r2SCAN run on Li4NbCo3O8 (No. 166) finished: total magnetic moment per atom = 0.6 μB/atom
r2SCAN run on ZrTiMo2Si8 (Pm) finished: average volume per atom = 15 Å3/atom